{"compound": "Ge2SbGaTe5", "space_group": "No. 156", "method": "rev-vdW-DF2", "volume [Å³ per atom]": 28.4}
{"compound": "ordered In0.5GaAl0.5O3", "space_group": "No. 146", "method": "WC", "remark": "doubtful: it includes the strain energy of another functional's geometry", "formation energy [eV per atom]": -2.09}
{"compound": "MnMoO4", "space_group": "No. 65", "method": "PET-OMat-S (machine-learned potential)", "remark": "doubtful: it relaxed to a cell whose proportions differ from the given one's by over 8%", "lowest optical phonon at the zone centre (negative if imaginary) [cm⁻¹]": 51.18}
{"compound": "Co2Cu", "space_group": "No. 164", "method": "DFT (PBEsol)", "net magnetic moment [μB per atom]": 1.05}